First-principles data

Task: estimate the RPBE on rescaled rev-vdW-DF2 geometries result for N substituting for one Ru atom at a depth of 4.4 Å in Ru(10-11) (N relaxes off the site) (remark: the same calculation in rev-vdW-DF2 missed its lab check on pure metals).
Answer: E_form(N_Ru) with respect to NH3(g) − 3/2 H2(g) and solid Ru 4.30 eV

Q: What does RPBE on rescaled rev-vdW-DF2 geometries give for substitutional Sn on one Al site 1.1 Å below the Al-terminated Al3Ta(110) surface (remark: the same calculation in rev-vdW-DF2 missed its lab check on pure metals)?
A: The ΔE_sub for host + α-Sn(s) → Sn-substituted host + Al(s) is 0.78 eV and the E_seg (vs. equivalent site 4.0 Å deep, negative when this site is preferred) is -0.68 eV.

Q: What does rev-vdW-DF2 give for Ni_Co in CoSi(100) (Co/Si-terminated, site depth 3.0 Å) (remark: this method missed its lab check on pure metals; the clean slab may be magnetic)?
A: The substitution energy (Ni taken from ferromagnetic solid Ni, Co returned to ferromagnetic solid Co) is 0.04 eV.

Q: What does rev-vdW-DF2 give for substitutional As on one Si site 3.0 Å below the Si-terminated NiSi2(111) surface (remark: this method missed its lab check on pure metals)?
A: The E_form(As_Si) with respect to AsH3(g) − 3/2 H2(g) and solid Si is 0.02 eV and the E_seg (vs. equivalent site 4.6 Å deep, negative when this site is preferred) is 0.03 eV.

Task: estimate the r²SCAN+rVV10 on rescaled rev-vdW-DF2 geometries result for O-doped Rh(110) (one substitutional O in the topmost layer) (O relaxes off the site) (remark: the same calculation in rev-vdW-DF2 missed its lab check on pure metals).
Answer: substitution energy of O for Rh (O referenced to gas-phase H2O minus H2, Rh to solid Rh) 1.18 eV and E_seg (vs. equivalent site 5.2 Å deep, negative when this site is preferred) -2.32 eV

Q: What does RPBE on rescaled rev-vdW-DF2 geometries give for H-doped W(110) (one substitutional H in the topmost layer) (H sits at the side of the vacancy, whose formation is included) (remark: the same calculation in rev-vdW-DF2 missed its lab check on pure metals; metastable, as the impurity lies lower away from the site)?
A: The substitution energy (H taken from gaseous ½ H2, W returned to solid W) is 1.13 eV and the E_seg (vs. equivalent site 4.4 Å deep, negative when this site is preferred) is -1.90 eV.

Task: estimate the rev-vdW-DF2 result for Ni/Si-terminated NiSi(111) with one Si atom in the outermost plane replaced by F (axes b < a < c, F relaxes off the site) (remark: this method missed its lab check on pure metals; metastable, as the impurity lies lower away from the site).
Answer: substitution energy of F for Si (F referenced to gas-phase HF minus ½ H2, Si to solid Si) 0.13 eV and E_seg (vs. equivalent site 4.9 Å deep, negative when this site is preferred) -2.58 eV

Q: What does rev-vdW-DF2 give for a single Mg-for-Sc substitution 4.9 Å under the mixed Al–Sc termination of Al3Sc(111) (remark: this method missed its lab check on pure metals)?
A: The reaction energy ΔE for host + Mg(s) → Mg-substituted host + Sc(s) is 2.16 eV.

Q: What does r²SCAN+rVV10 on rescaled rev-vdW-DF2 geometries give for In in place of one Si atom in the top plane of the Si-terminated MnP-type RhSi(011) surface (axes b < a < c) (remark: the same calculation in rev-vdW-DF2 missed its lab check on pure metals)?
A: The E_form(In_Si) with respect to InH3(g) − 3/2 H2(g) and solid Si is -1.57 eV and the E_seg (vs. equivalent site 4.2 Å deep, negative when this site is preferred) is -1.63 eV.

Task: estimate the rev-vdW-DF2 result for W in place of one Si atom 0.5 Å below the Si-terminated tetragonal MoSi2(112) surface (remark: this method missed its lab check on pure metals; metastable, as a structure with a displaced host atom lies lower).
Answer: reaction energy ΔE for host + W(s) → W-substituted host + Si(s) 2.45 eV and E_seg (vs. equivalent site 4.4 Å deep, negative when this site is preferred) -0.02 eV

Q: What does r2SCAN give for Mo_Ta in a-Ta50Si20N30 (mean over sites) (remark: not checked against measurements; a learned potential made the glass)?
A: The substitutional defect formation energy (bulk Mo and bulk Ta reservoirs) is 0.67 eV.

Task: estimate the r²SCAN+rVV10 on rescaled rev-vdW-DF2 geometries result for F substituting for one Cu atom at a depth of 2.5 Å in Cu(110) (remark: the same calculation in rev-vdW-DF2 missed its lab check on pure metals).
Answer: substitution energy of F for Cu (F referenced to gas-phase HF minus ½ H2, Cu to solid Cu) 1.75 eV and E_seg (vs. equivalent site 3.7 Å deep, negative when this site is preferred) -0.11 eV

Q: What does r²SCAN+rVV10 on rescaled rev-vdW-DF2 geometries give for substitutional Sb on one Si site 1.5 Å below the Si-terminated CoSi2(111) surface (remark: the same calculation in rev-vdW-DF2 missed its lab check on pure metals; the thin clean slab is slightly more stable with its upper planes slid; metastable, as the impurity lies lower away from the site)?
A: The E_form(Sb_Si) with respect to SbH3(g) − 3/2 H2(g) and solid Si is 0.39 eV and the E_seg (vs. equivalent site 6.1 Å deep, negative when this site is preferred) is 0.01 eV.

Task: estimate the RPBE on rescaled rev-vdW-DF2 geometries result for one carbon atom incorporated on the zirconium sublattice of ZrSi2 at 1.1 Å below the silicon-terminated (021) face (axes c < a < b, C relaxes off the site) (remark: the same calculation in rev-vdW-DF2 missed its lab check on pure metals; metastable, as a structure with a displaced host atom lies lower).
Answer: C-on-Zr formation energy E_form (chemical potentials: gas-phase CH4 − 2 H2 for C, elemental solid for Zr) 5.89 eV and E_seg (vs. equivalent site 4.6 Å deep, negative when this site is preferred) -0.75 eV

Q: What does r²SCAN+rVV10 on rescaled rev-vdW-DF2 geometries give for a single Ru-for-Ir substitution 4.4 Å under the mixed Al–Ir termination of IrAl(110) (remark: the same calculation in rev-vdW-DF2 missed its lab check on pure metals)?
A: The reaction energy ΔE for host + Ru(s) → Ru-substituted host + Ir(s) is 0.15 eV.

Task: estimate the BEEF-vdW on rescaled rev-vdW-DF2 geometries result for In in place of one Si atom in the top plane of the Si-terminated TaSi2(10-12) surface (remark: the same calculation in rev-vdW-DF2 missed its lab check on pure metals).
Answer: E_form(In_Si) with respect to InH3(g) − 3/2 H2(g) and solid Si -1.51 eV and E_seg (vs. equivalent site 4.2 Å deep, negative when this site is preferred) -1.70 eV

Q: What does BEEF-vdW on rescaled rev-vdW-DF2 geometries give for stepped Ir(211) with one Ir atom at a depth of 4.6 Å replaced by Sb (remark: the same calculation in rev-vdW-DF2 missed its lab check on pure metals)?
A: The E_form(Sb_Ir) with respect to SbH3(g) − 3/2 H2(g) and solid Ir is -0.07 eV.

Task: estimate the rev-vdW-DF2 result for Zn in place of one Al atom in the top plane of the Al/Ni-terminated NiAl(110) surface (remark: this method missed its lab check on pure metals).
Answer: reaction energy ΔE for host + Zn(s) → Zn-substituted host + Al(s) 0.67 eV and E_seg (vs. equivalent site 4.2 Å deep, negative when this site is preferred) -0.10 eV

Task: estimate the BEEF-vdW on rescaled rev-vdW-DF2 geometries result for F_Ti in TiSi2(111) (C54 phase, Si-terminated, site depth 4.7 Å) (axes a < b < c, F relaxes off the site) (remark: the same calculation in rev-vdW-DF2 missed its lab check on pure metals; the clean surface is partly reconstructed).
Answer: substitution energy of F for Ti (F referenced to gas-phase HF minus ½ H2, Ti to solid Ti) 4.59 eV

Task: estimate the r²SCAN+rVV10 on rescaled rev-vdW-DF2 geometries result for a single F-for-Rh substitution 2.3 Å under the mixed Al–Rh termination of RhAl(110) (F relaxes off the site) (remark: the same calculation in rev-vdW-DF2 missed its lab check on pure metals; metastable, as the impurity lies over 1 eV lower away from the site).
Answer: substitution energy of F for Rh (F referenced to gas-phase HF minus ½ H2, Rh to solid Rh) 2.73 eV and E_seg (vs. equivalent site 4.3 Å deep, negative when this site is preferred) -0.62 eV

Task: estimate the RPBE on r²SCAN geometries result for Ir_Mo in a-Mo2C (mean over sites) (remark: not checked against measurements; a learned potential made the glass).
Answer: substitutional defect formation energy (bulk Ir and bulk Mo reservoirs) 0.20 eV

Task: estimate the RPBE on rescaled rev-vdW-DF2 geometries result for substitutional Cl at the Al site 2.7 Å below the Al-terminated γ-TiAl(110) surface (indices of the four-atom cell, Cl relaxes off the site) (remark: the same calculation in rev-vdW-DF2 missed its lab check on pure metals).
Answer: substitution energy of Cl for Al (Cl referenced to gas-phase HCl minus ½ H2, Al to solid Al) 2.80 eV and E_seg (vs. equivalent site 5.5 Å deep, negative when this site is preferred) -0.07 eV

Q: What does BEEF-vdW on rescaled rev-vdW-DF2 geometries give for Al in place of one Si atom in the top plane of the Si/Ti-terminated Ti5Si3(0001) surface (remark: the same calculation in rev-vdW-DF2 missed its lab check on pure metals)?
A: The reaction energy ΔE for host + Al(s) → Al-substituted host + Si(s) is 1.30 eV and the E_seg (vs. equivalent site 5.1 Å deep, negative when this site is preferred) is -0.02 eV.

Task: estimate the r²SCAN+rVV10 on rescaled rev-vdW-DF2 geometries result for the Si_Ni substitutional defect 0.7 Å beneath the Ni-terminated (100) surface of δ-Ni2Si (axes b < a < c) (remark: the same calculation in rev-vdW-DF2 missed its lab check on pure metals; the clean slab may be magnetic).
Answer: Si-on-Ni substitutional formation energy E_form with chemical potentials from the elemental solids (Ni ferromagnetic) 0.23 eV